Calculated properties

formula	symmetry	method	computed VBM–CBM gap [eV]
SnGeSeS	R3m, no. 160	r2SCAN+rVV10	0.28
CsLaIn$_4$I$_8$	I-4, no. 82	DD-RSH-CAM with spin-orbit coupling	3.26
2H-LiTaSe$_2$	-	HSE06	1.04
Ca$_3$As$_2$O$_6$	P-1, no. 2	G0W0 with spin-orbit coupling	5.86